DFT results

Calculations on Ba6N3Br2Cl (space group C2/m) with r2SCAN+rVV10 yield an effective mass of electrons along the crystallographic b axis of 0.53 mₑ, an electron effective mass me* at 30° to [101] of 0.54 mₑ and an electron effective mass me* at 12° to [10−1] of 0.65 mₑ.
Calculations on AgTi4(PO4)6 (space group P-1) with r2SCAN yield an effective mass of electrons at an angle of 13° to the crystallographic c axis of 1.4 mₑ, an effective electron mass at 15° to the a direction of 4.8 mₑ and an electron effective mass m* parallel to the reciprocal axis b* of 38 mₑ.
Calculations on LiPbVCl6 (space group P312) with r2SCAN+U yield an electron effective mass in the ab plane of 22 mₑ.
With r2SCAN, we obtain for AuIn2S3Cl (space group R-3m) an electron effective mass in the ab plane of 0.092 mₑ and an effective electron mass in the c direction of 0.33 mₑ.
With r2SCAN, we obtain for Na2Ni2NpS4 (space group C2/m) an effective mass of electrons along the crystallographic b axis of 1.8 mₑ, an effective electron mass at 5° to the a* axis of 5.1 mₑ and an effective mass of electrons at an angle of 5° to the crystallographic c axis of 9.5 mₑ.
Calculations on Li4ZnMnO6 (space group C2) with r2SCAN+U yield an effective electron mass at 2° to the a direction of 2.7 mₑ, an effective mass of electrons along the crystallographic b axis of 2.8 mₑ and an electron mass 2° off the ab-plane normal of 17 mₑ.
With r2SCAN, we obtain for Pb3TiO6 (space group Cmc2_1) an electron effective mass me* along the a direction of 0.52 mₑ, an effective electron mass in the c direction of 0.80 mₑ and an effective mass of electrons along the crystallographic b axis of 1.6 mₑ.
With r2SCAN+U, we obtain for Yb2CoRhO6 (space group C2/m) an effective electron mass at 12° to the a direction of 33 mₑ.
With r2SCAN+rVV10, we obtain for Tl2ScGaCl6 (space group R-3) an electron effective mass in the ab plane of 1.4 mₑ and an effective electron mass in the c direction of 0.95 mₑ.
With r2SCAN+rVV10, we obtain for K2HfCl8 (space group C2/m) an effective electron mass at 12° to the a* axis of 0.97 mₑ.
With r2SCAN, we obtain for Pt3IrO8 (space group P6_3mc) an electron effective mass in the ab plane of 13 mₑ and an effective electron mass in the c direction of 25 mₑ.
Calculations on Ba3Sc2TeO9 (space group P6_3mc) with r2SCAN yield an electron effective mass in the ab plane of 1.1 mₑ and an effective electron mass in the c direction of 0.98 mₑ.
Calculations on scolecite (CaAl2Si3O10·3H2O) with r2SCAN yield an effective electron mass at 16° to the a* axis of 0.51 mₑ and a conduction-band effective mass normal to that direction of 0.52 mₑ.
Calculations on C10H12O3 (space group P2_1) with r2SCAN+rVV10 yield an effective mass of electrons at an angle of 11° to the crystallographic c axis of 2.7 mₑ, an effective mass of electrons along the crystallographic b axis of 3.8 mₑ and an effective electron mass at 11° to the a* axis of 10 mₑ.
With r2SCAN+rVV10, we obtain for KCaBr2Cl (space group Cmcm) an electron effective mass me* along the a direction of 0.44 mₑ, an effective mass of electrons along the crystallographic b axis of 0.92 mₑ and an effective electron mass in the c direction of 1.8 mₑ.
Calculations on C14H12Br2HgN2O4 (space group C2/c) with r2SCAN+rVV10 yield an electron mass 12° off the ab-plane normal of 1.4 mₑ, an effective mass of electrons along the crystallographic b axis of 2.7 mₑ and an effective electron mass at 12° to the a direction of 4.3 mₑ.
With r2SCAN+rVV10, we obtain for C12H14N2O (space group P2_1) an effective mass of electrons along the crystallographic b axis of 2.1 mₑ and an electron effective mass me* along the a direction of 4.1 mₑ.
With r2SCAN+rVV10, we obtain for Rb2PbNpS4 (space group P2/m) an effective mass of electrons along the crystallographic b axis of 4.9 mₑ.
With r2SCAN, we obtain for Fr3LaF6 (space group C2/m) an effective electron mass at 6° to the a* axis of 0.41 mₑ, an effective mass of electrons along the crystallographic b axis of 0.44 mₑ and an effective mass of electrons at an angle of 6° to the crystallographic c axis of 0.50 mₑ.
Calculations on YZr2F11 (space group Ibam) with r2SCAN yield an electron effective mass me* along the a direction of 1.8 mₑ, an effective mass of electrons along the crystallographic b axis of 2.4 mₑ and an effective electron mass in the c direction of 43 mₑ.
Calculations on RbGe2VCl8 (space group P-1) with r2SCAN+U+rVV10 yield an electron effective mass me* at 12° to [1−10] of 6.9 mₑ, an electron effective mass me* at 4° to [111] of 10 mₑ and an electron effective mass me* at 21° to [11−1] of 30 mₑ.
With r2SCAN, we obtain for CaBi2O6 (space group P-31m) an electron effective mass in the ab plane of 0.37 mₑ and an effective electron mass in the c direction of 0.47 mₑ.
With r2SCAN, we obtain for SrLa2RhO6 (space group P2_1/c) an effective electron mass at 6° to the a direction of 11 mₑ, an effective mass of electrons along the crystallographic b axis of 29 mₑ and an electron mass 6° off the ab-plane normal of 33 mₑ.
Calculations on C6H4Cl4GaNSTe (space group P-1) with r2SCAN+rVV10 yield an electron effective mass me* at 7° to [011] of 1.9 mₑ and an effective electron mass at 7° to the a* axis of 7.0 mₑ.
Calculations on K2BaNpTe4 (space group P2/m) with r2SCAN+rVV10 yield an effective mass of electrons along the crystallographic b axis of 2.5 mₑ and an electron effective mass me* along the a direction of 9.1 mₑ.
With r2SCAN, we obtain for LiHoZrS4 (space group Imma) an electron effective mass me* along the a direction of 0.33 mₑ, an effective mass of electrons along the crystallographic b axis of 0.68 mₑ and an effective electron mass in the c direction of 1.2 mₑ.
Calculations on SrAgInF6 (space group P4_2nm) with r2SCAN yield an electron effective mass in the ab plane of 0.56 mₑ and an effective electron mass in the c direction of 0.53 mₑ.
Calculations on K2PdAs2 (space group Cmcm) with r2SCAN+rVV10 yield an electron effective mass me* along the a direction of 0.42 mₑ, an effective electron mass in the c direction of 3.2 mₑ and an effective mass of electrons along the crystallographic b axis of 7.8 mₑ.
With r2SCAN, we obtain for Cs3AgSi4 (space group Pmmn) an effective electron mass in the c direction of 0.45 mₑ, an effective mass of electrons along the crystallographic b axis of 0.83 mₑ and an electron effective mass me* along the a direction of 0.84 mₑ.
With r2SCAN+rVV10, we obtain for Tl2NpI2Br4 (space group C2/m) an effective electron mass at 2° to the a* axis of 8.7 mₑ, an effective mass of electrons at an angle of 2° to the crystallographic c axis of 17 mₑ and an effective mass of electrons along the crystallographic b axis of 18 mₑ.
Calculations on NaY2TaO6 (space group R3) with r2SCAN yield an electron effective mass in the ab plane of 6.0 mₑ and an effective electron mass in the c direction of 4.0 mₑ.
Calculations on C24H38N4NiO4P2S4 (space group P-1) with r2SCAN+rVV10 yield an electron effective mass me* at 2° to [11−1] of 3.1 mₑ and an electron effective mass me* at 24° to [1−10] of 45 mₑ.